Calculations on a C₃-back-bonded Si dangling bond near the polar-face interfaces of nitrided SiO$_2$ with 4H-SiC (0.7 Å into the 4H-SiC from interface 1, the Si face, (0001), of 4H-SiC against nitrided SiO2, total charge 0, reaction: Si-H + H′2 → Si-H′ + HH′) with r2SCAN+rVV10 + transition-state theory with a kT/h prefactor (remark: one path at one site in one model; the same calculation in HSE06 missed its lab check) yield a log10(k$_{forward}$ [s⁻¹]), ZPE included, at 125 °C of -17.5, a log10(k$_{forward}$ [s⁻¹]), ZPE included, at 400 °C of -4.8, a log10 of the ZPE-corrected reverse rate constant in s⁻¹ at 125 °C of -17.5 and a log10 of the ZPE-corrected reverse rate constant in s⁻¹ at 400 °C of -4.8. With transition-state theory on ωB97M-V//r2SCAN+rVV10 (no better than guessing on published processes), we obtain for the initial uptake of BCl3 with no inhibitor on Si(110), with one H on each top Si atom versus amorphous SiO2 with 4.1 OH per nm² (precursor supplied at 10 Pa) (remark: r2SCAN+rVV10 missed its lab check on sticking probabilities; first steps on ideal surfaces, not a film's selectivity; one patch of a glass that a learned potential made; the limits are for a further step that takes 1 s or no time; the slab has a lower form; this approach missed its lab check on selectivity) a lower limit of log10 of the uptake rate on H-terminated Si(110) over that on SiO2 (400 °C) of -17.4, a lower limit of log10 of the uptake rate on H-terminated Si(110) over that on SiO2 (500 °C) of -15.1, a lower limit of log10 of the uptake rate on H-terminated Si(110) over that on SiO2 (600 °C) of -13.3, a upper limit of log10 of the uptake rate on H-terminated Si(110) over that on SiO2 (400 °C) of -9.1, a upper limit of log10 of the uptake rate on H-terminated Si(110) over that on SiO2 (500 °C) of -7.9 and a upper limit of log10 of the uptake rate on H-terminated Si(110) over that on SiO2 (600 °C) of -6.9. Calculations on gaseous GeMe3(NHtBu) (name: (tert-butylamino)trimethylgermane) with binary-encounter-Bethe (BEB) theory on Hartree-Fock orbitals with an ωB97M-V threshold (remark: not checked against measurements) yield a total electron-impact ionization cross section at the peak of 25.0 Å² and an energy of the electron-impact ionisation cross-section maximum of 74 eV. Calculations on B19 MoRh [Pmma] with RPBE (remark: not checked against measurements; the lattice has imaginary phonons at 295 K in one or more functionals) yield a spin-summed Fermi surface area of 46.9 Å⁻², an average carrier speed at the Fermi level of 5.89 ×10⁵ m/s and a N(E$_F$) of 0.794 states/(eV atom). With ωB97M-V//ωB97X-D3(BJ), we obtain for non-resonant production of the S⁺/H⁻ ion pair by electron impact on gaseous SH (remark: not checked against measurements) a thermodynamic threshold energy at 0 K of 13.29 eV. Calculations on O-deficient site (V_O) with 2 F added, close to the a-HfO$_2$/a-In$_3$GaZn$_2$O$_8$ interface (depth in a-HfO$_2$ = 0.1 Å, relative to interface 1) with HSE06 (remark: one site in one model; shallow levels aren't counted) yield an equilibrium charge state for E$_F$ = E$_{VBM}$ of a-In$_3$GaZn$_2$O$_8$ of 1 e and a stable defect charge for the Fermi level at the bottom of the conduction band of amorphous In$_3$GaZn$_2$O$_8$ of 0.00 e. Calculations on an O atom (bonded to 1 In and 2 Ga; 2.94 Å from the defect) at an O vacancy holding one H (charge +1; as H on metal; the missing O was bonded to 3 In; nearest metals In at 2.0 Å, In at 2.1 Å, In at 2.2 Å, In at 3.2 Å and Ga at 3.6 Å) in amorphous In-Ga-Zn oxide (In:Ga:Zn = 3:1:1) with r2SCAN (remark: not checked against measurements; a learned potential made the glass; without the cell's charged background, about 0.2 eV higher per unit of positive charge; with the core hole its sign may differ) yield an initial-state O 1s core-level binding energy shift relative to the O average in the defect-free film of 0.01 eV and a ΔE$_B$(O 1s, initial state) with respect to the same site in the defect-free cell of 0.19 eV. Calculations on a Cu interstitial in cubic strontium titanium oxide with r2SCAN with HSE06 band edges (remark: a lower state may be missing; such peaks were too low in GaN) yield an emission peak energy for radiative electron capture in charge state +3 of 1.12 eV.